Relaxed structures from a DFT study of In on Cd's site at the Cd core of the 30° Shockley partial in CdTe (F-43m)

They can include metastable forms and reference structures, such as a clean host or a free molecule. Learned potentials proposed many of the starting structures, and made any amorphous part.

The defect in the dipole's cell (Cd287InTe288, charge +1), relaxed in r2SCAN:
576
Lattice="24.8616 -22.7179 1.0841 23.4425 22.7179 -1.3517 0 0 18.5481" pbc="T T T"
Cd 33.183 11.871 -0.664
Te 30.522 10.893 -0.551
Cd 17.084 11.752 -0.554
Te 17.121 14.618 -0.552
Te 27.886 7.087 -0.456
Cd 22.482 8 -0.452
Cd 30.528 8.076 -0.546
Te 22.477 10.844 -0.49
Cd 25.15 11.803 -0.492
Te 25.173 14.641 -0.465
Cd 19.815 15.548 -0.475
Cd 27.849 15.615 -0.507
Cd 27.956 4.258 -0.362
Te 19.88 18.403 -0.394
Te 27.896 18.446 -0.422
Cd 22.579 19.369 -0.374
Te 30.874 -0.517 -0.133
Cd 17.449 0.374 -0.053
Cd 25.518 0.467 -0.138
Cd 33.479 0.497 -0.141
Te 20.36 -4.249 0.128
Cd 31.098 -3.363 0.106
Cd 23.017 -3.311 0.061
Te 36.618 -4.214 0.206
Te 17.771 -8.032 0.342
Cd 36.598 -7.109 0.324
Cd 15.046 -3.247 0.344
Cd 12.42 -7.073 0.613
Cd 39.326 -3.394 0.606
Te 9.743 -8.038 0.734
Te 12.402 -4.282 0.69
Cd 7.136 -3.281 0.847
Te 39.583 -0.495 0.903
Te 47.587 -0.503 0.854
Cd 44.947 0.465 0.914
Te 7.231 -0.45 0.962
Cd 4.598 0.5 1.086
Te 4.87 3.333 1.325
Cd 7.595 4.252 1.337
Cd 40.008 4.405 1.338
Te 7.654 7.106 1.441
Te 39.937 7.191 1.39
Cd 37.23 0.727 1.612
Te 13.119 3.177 1.616
Cd 10.372 7.974 1.553
Cd 34.513 8.139 1.579
Cd 13.069 11.778 1.641
Te 37.244 3.52 1.66
Te 15.761 7.033 1.733
Te 34.542 10.935 1.653
Cd 15.776 4.165 1.782
Cd 31.912 4.328 1.804
Te 31.89 7.133 1.785
Cd 18.438 7.972 1.819
Te 18.442 10.832 1.771
Te 26.502 10.867 1.827
Cd 21.122 11.772 1.826
Cd 29.165 11.842 1.768
Te 21.154 14.622 1.844
Te 29.181 14.666 1.805
Te 21.266 3.3 1.935
Te 23.856 7.078 1.874
Cd 26.515 8.036 1.854
Cd 23.838 15.58 1.857
Te 23.895 18.421 1.94
Cd 26.582 19.401 1.905
Cd 13.593 0.306 1.984
Te 29.319 3.291 1.971
Cd 23.926 4.24 1.967
Te 26.878 -0.491 2.192
Te 34.859 -0.512 2.204
Cd 21.51 0.473 2.173
Cd 29.52 0.461 2.166
Te 18.876 -0.486 2.26
Cd 24.409 -18.444 2.438
Te 24.385 -4.255 2.384
Te 32.493 -4.268 2.444
Cd 27.051 -3.327 2.374
Te 21.717 -19.424 2.508
Te 24.473 -15.608 2.526
Cd 27.165 -14.658 2.5
Te 27.177 -11.815 2.524
Cd 29.866 -10.889 2.54
Te 21.785 -8.026 2.542
Te 29.851 -8.037 2.496
Cd 24.458 -7.089 2.485
Cd 35.184 -3.403 2.493
Cd 19.009 -3.307 2.453
Cd 19.201 -14.604 2.616
Te 35.245 -11.871 2.622
Cd 21.83 -10.85 2.567
Cd 32.538 -7.138 2.552
Te 16.373 -4.287 2.628
Te 19.148 -11.795 2.664
Te 37.946 -8.059 2.656
Cd 16.426 -7.092 2.669
Cd 13.78 -10.842 2.838
Cd 40.643 -7.163 2.847
Te 13.758 -8.041 2.914
Te 40.698 -4.287 2.92
Cd 43.42 -3.38 3.011
Cd 11.124 -3.279 3.034
Cd 8.411 -7.073 3.057
Te 8.44 -4.259 3.147
Te 43.599 -0.526 3.224
Cd 40.995 0.494 3.222
Te 11.187 -0.477 3.327
Cd 8.578 0.534 3.262
Te 3.264 -0.476 3.398
Cd 0.62 0.479 3.45
Te 41.202 3.303 3.62
Te 8.947 3.343 3.662
Cd 38.646 8.123 3.733
Cd 11.718 4.174 3.864
Te 11.701 7.043 3.896
Te 35.898 7.211 3.942
In 35.853 4.423 3.978
Cd 14.397 7.947 4.049
Te 14.406 10.825 3.974
Cd 33.17 11.882 3.971
Te 17.212 3.279 4.145
Cd 30.515 8.082 4.105
Te 22.477 10.85 4.148
Te 30.515 10.897 4.085
Cd 17.089 11.759 4.086
Cd 25.15 11.806 4.148
Te 17.123 14.624 4.085
Cd 27.849 15.617 4.131
Te 33.286 3.328 4.178
Cd 19.878 4.221 4.243
Te 19.814 7.068 4.151
Te 27.877 7.091 4.178
Cd 22.487 8.007 4.189
Te 25.173 14.643 4.173
Cd 19.817 15.55 4.165
Te 19.88 18.404 4.247
Te 27.897 18.447 4.213
Te 25.304 3.296 4.297
Cd 27.944 4.265 4.273
Cd 22.578 19.369 4.266
Te 14.904 -0.506 4.495
Te 22.874 -0.483 4.502
Te 30.885 -0.49 4.51
Cd 25.519 0.467 4.498
Cd 33.506 0.476 4.527
Cd 17.524 0.47 4.581
Cd 28.41 -18.444 4.733
Te 28.429 -4.255 4.704
Cd 23.023 -3.313 4.698
Cd 31.104 -3.343 4.746
Te 25.708 -19.405 4.754
Cd 20.457 -18.429 4.837
Te 28.49 -15.6 4.816
Cd 31.193 -14.676 4.848
Cd 23.164 -14.643 4.849
Cd 25.839 -10.869 4.841
Te 25.812 -8.03 4.806
Cd 28.49 -7.104 4.807
Te 20.37 -4.263 4.77
Te 36.621 -4.217 4.846
Te 20.475 -15.605 4.93
Te 23.156 -11.812 4.882
Te 31.213 -11.821 4.862
Cd 33.915 -10.927 4.942
Te 33.915 -8.052 4.878
Cd 20.433 -7.086 4.865
Cd 15.029 -3.281 4.946
Cd 17.803 -10.86 4.992
Te 17.769 -8.049 4.983
Cd 36.598 -7.114 4.961
Te 15.112 -11.798 5.153
Cd 39.331 -3.401 5.242
Cd 12.422 -7.082 5.25
Te 12.397 -4.282 5.348
Te 9.74 -8.03 5.369
Cd 7.139 -3.285 5.477
Te 39.597 -0.504 5.539
Te 47.583 -0.503 5.493
Te 7.246 -0.453 5.586
Cd 44.943 0.465 5.556
Cd 4.609 0.501 5.723
Cd 12.495 0.299 5.827
Cd 40.011 4.4 5.938
Te 4.879 3.333 5.962
Cd 7.61 4.246 5.995
Te 7.659 7.101 6.086
Te 39.938 7.187 6.052
Cd 37.231 0.733 6.166
Te 13.033 3.166 6.182
Cd 10.381 7.954 6.237
Te 37.256 3.531 6.262
Cd 34.503 8.142 6.321
Te 34.54 10.936 6.271
Cd 13.064 11.781 6.28
Cd 15.743 4.07 6.44
Te 15.738 6.969 6.375
Te 31.881 7.124 6.421
Te 18.433 10.812 6.409
Cd 29.164 11.84 6.414
Te 29.178 14.663 6.443
Cd 31.917 4.32 6.549
Te 23.859 7.078 6.512
Cd 18.405 7.947 6.46
Cd 26.519 8.035 6.501
Te 26.501 10.866 6.465
Cd 21.112 11.762 6.466
Te 21.151 14.614 6.483
Cd 23.834 15.577 6.496
Cd 26.584 19.399 6.543
Te 21.274 3.299 6.577
Te 29.315 3.288 6.591
Cd 23.932 4.241 6.608
Te 23.896 18.419 6.578
Te 26.874 -0.491 6.829
Cd 21.519 0.47 6.807
Cd 29.516 0.46 6.822
Te 18.885 -0.48 6.891
Te 34.88 -0.5 6.858
Te 24.385 -4.255 7.024
Cd 27.051 -3.328 7.015
Cd 24.403 -18.444 7.079
Cd 27.162 -14.656 7.135
Te 29.852 -8.034 7.13
Cd 24.457 -7.089 7.122
Te 32.496 -4.263 7.078
Cd 35.188 -3.396 7.131
Cd 18.995 -3.305 7.072
Te 21.71 -19.423 7.154
Te 24.471 -15.608 7.162
Te 27.177 -11.813 7.159
Cd 29.865 -10.887 7.174
Cd 21.831 -10.85 7.205
Te 21.785 -8.026 7.184
Cd 32.539 -7.132 7.183
Cd 19.199 -14.605 7.26
Te 35.246 -11.885 7.271
Te 19.149 -11.796 7.303
Te 37.944 -8.058 7.295
Cd 16.426 -7.077 7.299
Te 16.361 -4.276 7.258
Cd 13.78 -10.84 7.491
Cd 40.642 -7.165 7.485
Te 13.76 -8.039 7.552
Te 40.697 -4.291 7.559
Cd 8.407 -7.075 7.7
Cd 43.415 -3.375 7.65
Cd 11.085 -3.22 7.665
Te 8.426 -4.263 7.786
Te 43.59 -0.522 7.862
Cd 8.643 0.426 7.901
Cd 40.986 0.505 7.878
Te 3.267 -0.478 8.029
Cd 0.622 0.478 8.085
Te 11.232 -0.49 8.156
Te 8.929 3.279 8.311
Te 41.162 3.314 8.258
Cd 38.607 8.139 8.39
Cd 11.702 4.029 8.523
Te 11.708 6.947 8.549
Cd 35.823 4.443 8.648
Te 35.916 7.223 8.585
Te 14.401 10.813 8.606
Cd 33.181 11.872 8.609
Cd 14.377 7.934 8.671
Te 30.521 10.889 8.722
Cd 17.084 11.751 8.72
Te 17.121 14.617 8.722
Te 17.201 3.228 8.79
Te 33.28 3.309 8.836
Te 19.811 7.056 8.783
Te 27.883 7.085 8.817
Cd 22.482 7.999 8.825
Cd 30.526 8.072 8.761
Te 22.476 10.844 8.785
Cd 25.149 11.803 8.787
Te 25.173 14.64 8.811
Cd 19.814 15.549 8.8
Cd 27.849 15.615 8.77
Te 25.31 3.296 8.934
Cd 19.85 4.204 8.872
Cd 27.956 4.256 8.912
Te 19.878 18.403 8.882
Te 27.896 18.445 8.853
Cd 22.576 19.369 8.902
Te 14.866 -0.559 8.961
Te 22.871 -0.48 9.143
Te 30.875 -0.517 9.148
Cd 25.516 0.467 9.138
Cd 17.449 0.373 9.22
Cd 33.478 0.501 9.173
Te 28.423 -4.268 9.342
Cd 23.017 -3.311 9.335
Te 25.708 -19.406 9.391
Cd 28.41 -18.446 9.365
Te 25.809 -8.036 9.443
Cd 28.487 -7.114 9.445
Te 20.359 -4.249 9.402
Cd 31.099 -3.363 9.388
Cd 20.422 -18.436 9.476
Te 28.485 -15.601 9.451
Cd 31.184 -14.671 9.481
Cd 23.161 -14.649 9.488
Te 23.155 -11.817 9.519
Te 31.21 -11.817 9.496
Cd 25.837 -10.875 9.479
Te 33.912 -8.041 9.513
Cd 20.433 -7.071 9.503
Te 36.621 -4.217 9.483
Te 20.473 -15.611 9.569
Cd 33.908 -10.911 9.571
Cd 17.814 -10.843 9.631
Te 17.77 -8.032 9.617
Cd 36.598 -7.11 9.599
Cd 15.046 -3.247 9.618
Te 15.129 -11.779 9.794
Cd 12.42 -7.074 9.888
Cd 39.332 -3.4 9.881
Te 9.742 -8.038 10.003
Te 12.402 -4.282 9.963
Cd 7.136 -3.281 10.122
Te 47.584 -0.502 10.129
Te 7.23 -0.45 10.237
Te 39.593 -0.515 10.183
Cd 44.943 0.464 10.193
Cd 4.597 0.5 10.361
Te 4.868 3.332 10.6
Cd 7.594 4.251 10.611
Cd 39.957 4.385 10.605
Te 7.653 7.105 10.715
Te 39.938 7.182 10.685
Cd 37.235 0.743 10.841
Cd 10.371 7.972 10.827
Te 13.119 3.177 10.89
Te 37.255 3.503 10.905
Cd 34.533 8.141 10.919
Te 34.537 10.943 10.918
Cd 13.067 11.776 10.915
Te 15.761 7.033 11.008
Te 18.441 10.832 11.046
Cd 29.171 11.838 11.048
Cd 15.777 4.165 11.057
Te 23.858 7.077 11.148
Te 31.903 7.116 11.061
Cd 18.438 7.972 11.094
Cd 26.52 8.031 11.136
Te 26.506 10.864 11.101
Cd 21.122 11.772 11.102
Te 21.154 14.622 11.119
Te 29.183 14.663 11.079
Cd 23.837 15.58 11.133
Te 21.268 3.301 11.208
Te 29.309 3.289 11.238
Cd 23.929 4.239 11.241
Cd 31.924 4.3 11.153
Te 23.894 18.422 11.214
Cd 26.581 19.401 11.18
Cd 13.594 0.306 11.258
Cd 21.51 0.474 11.447
Te 18.876 -0.484 11.533
Te 26.874 -0.494 11.465
Te 34.874 -0.511 11.486
Cd 29.515 0.462 11.452
Cd 27.048 -3.33 11.65
Cd 24.396 -18.446 11.713
Te 24.382 -4.257 11.658
Te 32.494 -4.274 11.719
Cd 19.01 -3.305 11.727
Te 21.703 -19.424 11.784
Te 24.471 -15.61 11.8
Cd 27.163 -14.66 11.774
Te 27.176 -11.817 11.797
Cd 21.831 -10.851 11.841
Cd 29.865 -10.892 11.814
Te 21.785 -8.027 11.816
Te 29.85 -8.04 11.77
Cd 24.457 -7.091 11.759
Cd 32.538 -7.141 11.826
Cd 35.182 -3.391 11.766
Cd 19.189 -14.609 11.897
Te 35.244 -11.873 11.895
Te 19.151 -11.797 11.94
Te 37.945 -8.062 11.931
Cd 16.426 -7.09 11.944
Te 16.374 -4.284 11.902
Cd 13.776 -10.84 12.127
Cd 40.642 -7.168 12.123
Te 13.758 -8.037 12.189
Te 40.698 -4.296 12.198
Cd 8.413 -7.076 12.331
Cd 43.415 -3.376 12.287
Cd 11.124 -3.279 12.307
Te 8.441 -4.261 12.42
Te 43.591 -0.524 12.5
Cd 8.578 0.534 12.536
Cd 40.986 0.507 12.506
Te 11.188 -0.477 12.6
Te 3.262 -0.475 12.672
Cd 0.617 0.479 12.724
Te 8.947 3.343 12.936
Te 41.182 3.312 12.9
Cd 38.595 8.13 13.011
Cd 11.718 4.174 13.137
Cd 35.859 4.414 13.247
Te 11.7 7.043 13.17
Te 35.912 7.207 13.212
Te 14.406 10.825 13.249
Cd 33.179 11.88 13.247
Cd 14.397 7.947 13.323
Te 17.214 3.281 13.419
Te 19.816 7.068 13.426
Cd 30.537 8.068 13.381
Te 22.48 10.849 13.422
Te 30.523 10.888 13.359
Cd 17.088 11.758 13.361
Cd 25.154 11.804 13.422
Te 17.122 14.622 13.362
Te 25.175 14.641 13.447
Cd 19.816 15.551 13.439
Cd 27.852 15.616 13.404
Te 33.292 3.314 13.465
Cd 19.88 4.221 13.517
Cd 27.949 4.257 13.549
Te 27.889 7.087 13.453
Cd 22.489 8.005 13.464
Te 19.879 18.404 13.521
Te 27.899 18.447 13.486
Cd 22.577 19.369 13.54
Te 25.304 3.296 13.572
Te 14.905 -0.504 13.769
Te 22.873 -0.482 13.776
Te 30.874 -0.515 13.782
Cd 25.518 0.468 13.772
Cd 33.479 0.508 13.787
Cd 17.525 0.471 13.856
Te 25.703 -19.405 14.027
Cd 28.406 -18.446 14.007
Te 20.371 -4.259 14.044
Te 28.42 -4.268 13.978
Cd 31.095 -3.358 14.02
Cd 23.024 -3.311 13.972
Cd 20.431 -18.434 14.114
Te 28.488 -15.602 14.09
Cd 31.191 -14.678 14.122
Cd 23.161 -14.646 14.124
Te 31.212 -11.823 14.136
Cd 25.838 -10.874 14.115
Te 25.807 -8.035 14.08
Cd 20.438 -7.081 14.139
Cd 28.485 -7.113 14.081
Te 36.62 -4.22 14.117
Te 20.476 -15.608 14.204
Te 23.156 -11.815 14.156
Cd 33.914 -10.93 14.215
Te 33.914 -8.056 14.152
Cd 36.596 -7.112 14.233
Cd 15.03 -3.279 14.22
Cd 17.811 -10.851 14.266
Te 17.775 -8.04 14.257
Te 15.129 -11.784 14.428
Cd 12.422 -7.08 14.524
Cd 39.33 -3.4 14.516
Te 9.741 -8.029 14.643
Te 12.398 -4.279 14.622
Cd 7.141 -3.287 14.751
Te 39.588 -0.512 14.815
Te 47.581 -0.503 14.768
Cd 44.94 0.464 14.829
Te 7.246 -0.454 14.86
Cd 4.61 0.501 14.996
Cd 12.494 0.299 15.1
Te 4.879 3.332 15.234
Cd 39.958 4.383 15.23
Cd 7.61 4.246 15.268
Te 39.939 7.18 15.31
Te 7.659 7.101 15.36
Cd 37.233 0.745 15.483
Te 13.033 3.166 15.456
Cd 10.381 7.954 15.511
Cd 34.534 8.14 15.526
Te 37.256 3.504 15.561
Te 15.738 6.969 15.649
Te 34.538 10.943 15.554
Cd 13.063 11.782 15.554
Cd 15.743 4.07 15.714
Te 31.903 7.117 15.695
Cd 18.405 7.946 15.733
Te 18.433 10.811 15.683
Te 26.506 10.864 15.739
Cd 21.113 11.761 15.738
Cd 29.171 11.838 15.68
Te 29.18 14.661 15.716
Cd 31.924 4.3 15.76
Te 23.863 7.078 15.786
Cd 26.525 8.032 15.769
Te 21.152 14.614 15.756
Cd 23.835 15.576 15.768
Cd 26.585 19.398 15.816
Te 21.276 3.3 15.852
Te 29.31 3.29 15.875
Cd 23.935 4.241 15.882
Te 23.897 18.419 15.85
Te 26.872 -0.493 16.103
Te 34.87 -0.514 16.112
Cd 21.52 0.47 16.082
Cd 29.514 0.463 16.081
Te 18.886 -0.478 16.166
Te 24.383 -4.256 16.298
Cd 18.996 -3.304 16.347
Cd 27.049 -3.329 16.287
Te 21.705 -19.424 16.426
Cd 24.397 -18.446 16.352
Te 24.471 -15.61 16.436
Cd 27.162 -14.659 16.409
Te 27.175 -11.816 16.434
Cd 29.864 -10.891 16.449
Te 29.85 -8.039 16.405
Cd 24.457 -7.09 16.397
Te 32.493 -4.273 16.351
Cd 35.181 -3.391 16.397
Cd 19.19 -14.61 16.529
Te 35.246 -11.885 16.546
Cd 21.832 -10.851 16.479
Te 21.786 -8.026 16.458
Cd 32.537 -7.139 16.456
Te 16.362 -4.273 16.533
Te 19.153 -11.798 16.576
Te 37.943 -8.057 16.569
Cd 16.427 -7.075 16.572
Cd 13.776 -10.837 16.753
Te 13.761 -8.034 16.826
Cd 40.641 -7.164 16.761
Te 40.695 -4.29 16.836
Cd 43.413 -3.375 16.923
Cd 11.085 -3.219 16.94
Cd 8.41 -7.078 16.974
Te 8.427 -4.265 17.061
Te 43.587 -0.521 17.138
Cd 40.984 0.511 17.128
Cd 8.644 0.426 17.174
Te 3.268 -0.478 17.303
Te 11.233 -0.489 17.429
Cd 0.623 0.478 17.358
Te 41.171 3.316 17.541
Te 8.929 3.28 17.584
Cd 38.605 8.14 17.626
Cd 11.702 4.03 17.797
Cd 35.827 4.437 17.85
Te 11.708 6.947 17.823
Te 35.917 7.22 17.839
Cd 14.377 7.935 17.945
Te 14.401 10.814 17.88
Te 17.2 3.228 18.064
Te 33.285 3.307 18.091
Cd 19.85 4.204 18.145
Te 19.811 7.056 18.056
Te 14.866 -0.558 18.236
Te 25.311 3.297 18.213
Te 22.872 -0.48 18.418
Cd 28.412 -18.446 18.638
Te 28.422 -4.268 18.615
Te 25.71 -19.406 18.661
Te 28.486 -15.601 18.726
Te 25.809 -8.035 18.718
Cd 28.487 -7.114 18.718
Cd 20.429 -18.434 18.752
Te 20.475 -15.609 18.84
Cd 31.185 -14.671 18.755
Cd 23.163 -14.648 18.761
Te 23.156 -11.816 18.795
Te 31.211 -11.816 18.772
Cd 25.838 -10.874 18.753
Cd 33.909 -10.911 18.846
Te 33.912 -8.04 18.788
Cd 20.434 -7.07 18.776
Cd 17.814 -10.843 18.898
Te 15.13 -11.778 19.059
